Simulation summary

Compound & Case & Functional & Remark & Result \\
\hline
non-crystalline In–Ga–Zn oxide with [In]:[Ga]:[Zn] = 1:2:1 & Zn atom (neighbours O at 1.89, 2.01, 2.02, 2.07 and 2.41 Å; nearest metal Zn at 2.72 Å; 4.25 Å from the defect) at an O vacancy (charge +1; the missing O was bonded to 2 Ga and 1 Zn; nearest metals Ga at 1.6 Å, Zn at 2.6 Å, Ga at 2.7 Å, Ga at 2.9 Å and Ga at 3.1 Å) & r2SCAN meta-GGA & a learned potential made the glass; this form is never the stable one in HSE06 & integrated s spin density within the atom's PAW sphere 0.002 electrons; n$_p$↑ − n$_p$↓ within the atomic PAW sphere 0.001 electrons; n$_d$↑ − n$_d$↓ in the atom's PAW sphere 0.001 electrons \\
orthorhombic Pca2_1 ZrO$_2$ with Gd and Si on 6.25% and 3.12% of the cation sites and compensating V_O on 1.56% of the O sites & σ = 0, Zr$_{29}$Gd$_2$SiO$_{63}$ SQS (one configuration), homogeneous P reversal through Pbcm, O anions traversing the metal planes & DFT (PBEsol) & the same calculation in r2SCAN+rVV10 missed its lab check; real films switch at far lower fields & intrinsic coercive field from the maximum slope of the switching path, forward 18.0 MV/cm; ideal coercive field from the steepest point of the switching energy profile, backward 17.7 MV/cm \\
CsCl-type TiOs & structure optimized with r2SCAN & LAK & - & ρ₀λ product (constant mean free path approximation) 26.8 ×10⁻¹⁶ Ω m² \\
isolated neutral Cs–Pt diatomic system & lowest electronic state found, relative to the separated-atom limit & scalar-relativistic PBE0 & not checked against measurements & pair interaction energy at an interatomic distance of 0.9 Å 548.6 eV; pair interaction energy at an interatomic distance of 1 Å 344.3 eV; pair interaction energy at an interatomic distance of 1.1 Å 216.7 eV \\